Calculated properties

Calculations on B2 MgTb with MS-PBEl (remark: doubtful: it includes the strain energy of another functional's geometry) yield an energy of formation of -0.03 eV per atom. With HISS, we obtain for HfSeTe (F$\bar{4}$3m, cubic) a computed smallest direct gap of 0.555 eV. Calculations on CdMgN$_4$Ti$_2$ (Pc, monoclinic) with DFT (r2SCAN) yield an energy of formation of -1.21 eV per atom. With DFT (r2SCAN), we obtain for H substituting for O in IrO2 (Pa-3) (1 in 16) a substitution energy of 3.02 eV. Calculations on C$_2$Hf$_2$MoN (Imm2, orthorhombic) with TM yield a computed band gap of 0.00 eV. Calculations on Mn on the Nb site (Mn$_{Nb}$) (6-fold site) in Nb$_3$Si$_2$ (P4/mbm, tetragonal) (sublattice concentration 1/18) with DFT (r2SCAN) yield a substitution energy of 1.21 eV. Calculations on the (11$\bar{2}$0) surface plane of ClHOSr (P6$_3$mc, hexagonal) (8.2 Å slab) with hybrid DFT (HSE06) yield a computed band gap of 5.72 eV. With PET-MAD-S 1.6 (machine-learned potential), we obtain for In$_3$Pt$_2$Sr (Cmcm, orthorhombic) a shear modulus (Hill average) of 30.21 GPa, a Young's modulus (Hill average) of 80.81 GPa, a Poisson's ratio (Hill average) of 0.338, a longitudinal speed of sound in a polycrystal of 3.500 km/s, a transverse speed of sound in a polycrystal of 1.733 km/s and an elastic Debye temperature of 204.8 K. With SevenNet-l3i5 (machine-learned potential), we obtain for a neutral La-on-Y antisite in LaYSbO2 (I4mm) (25-atom cell, from the pure elements) a defect formation energy of -0.22 eV. With DFT (PBEsol), we obtain for samarium sesquisulfide (Sm$_2$S$_3$) (Pnma, orthorhombic) a lattice constant a of 7.301 Å, a lattice constant b of 3.971 Å, a lattice constant c of 15.00 Å, a density of 6.061 g/cm³, a mean distance to the nearest neighbour of 2.765 Å and a shortest distance between two atoms of 2.757 Å. As measured, it has a density of 5.87 g/cm³ (type A). Calculations on SbSc$_4$Te$_3$ (Pmm2, orthorhombic) with DFT (PBEsol) yield a density of states within about 0.4 eV of the Fermi level of 0.653 states/eV per atom. With hybrid DFT (HSE06), we obtain for the (11-20) surface of SnGe3C2 (P3m1) (5.4 Å film) a computed band gap of 0.00 eV.